r2SCAN predicts that the (103) surface of Sc3Ag4Al4 (Immm, orthorhombic) has a specific surface energy of 1.31 J m⁻².